Computed values

Formula; Symmetry; Case; Method; Remark; Result
Al6RuSi2; P31m, no. 157; -; DFT-LDA; -; N(E) within ~0.4 eV of E_F 0.306 states/eV per atom
EuO6Ta2; P4/mmm, no. 123; -; r2SCAN meta-GGA; -; "N(E) within ~0.4 eV of E_F 0.991 states/eV per atom; spin polarisation in the vicinity of the Fermi level 93.43 %; largest atomic spin magnetic moment 6.730 Bohr magnetons"
As2Zr3; -; slab cut parallel to the (001) plane, thickness ≈ 10 Å, Ti substituted for the outermost Zr; HSEsol; doubtful; work function φ 3.84 eV
Ba2CdWO6; I4/m; Sr substituting for Ba, 1 in 6; DD-RSH-CAM; -; "calculated widest gap in the density of states around E_F 5.772 eV; calculated electronic gap between occupied and empty levels 5.772 eV"
(001)-oriented GeSi5 surface; P2/c, no. 13; 4.1 Å slab, dangling bonds saturated with H; SG4; -; electron affinity χ 2.96 eV
Fe4GaVW2; Pmmm, no. 47; -; PET-OMat-S (machine-learned potential); -; "G_VRH 55.48 GPa; isotropic Young's modulus in the Voigt–Reuss–Hill (VRH) scheme 152.0 GPa; highest phonon frequency at q = 0 for the cell used in the calculation 257.9 cm^-1; mixing energy relative to V3Fe4Ga and W3Fe4Ga in the Pmmm structure 23.78 meV per atom; Poisson's ratio (Hill) 0.370; polycrystalline longitudinal elastic wave velocity v_l 4.830 km/s"
AlCu2Pt; I-4m2, no. 119; -; DFT (PBEsol); without LO-TO splitting; highest-frequency Γ mode without LO–TO splitting 290 cm^-1
Al2AuZr2; P4/mbm, no. 127; -; r2SCAN meta-GGA; -; N(E) within ~0.4 eV of E_F 0.383 states/eV per atom
(010)-oriented Ge4ScTi surface; Amm2, no. 38; 3.7-Å-thick slab; r2SCAN meta-GGA; -; N(E) within ~0.2 eV of E_F 0.434 states/eV per atom
Al3Hf2Ni; R-3m, no. 166; Mn_Hf defect, 1 of 8 replaced; r2SCAN meta-GGA; doubtful; spin polarisation in the vicinity of the Fermi level -4.36 %
(100)-oriented SSb4Sc5 surface; I4/mmm, no. 139; 8.1-Å-thick slab; HSE06 hybrid DFT; -; calculated band-gap energy 0.00 eV
La2O6ScY; R3, no. 146; -; DFT (PBEsol); -; "harmonic average of the effective mass of holes over crystal directions 1.507 m_e; G_VRH 47.48 GPa; isotropic Young's modulus in the Voigt–Reuss–Hill (VRH) scheme 127.0 GPa; highest phonon frequency at q = 0 for the cell used in the calculation 569.4 cm^-1; mixing energy relative to LaYO3 and LaScO3 in the R-3 structure 5.893 meV per atom; Poisson's ratio (Hill) 0.338"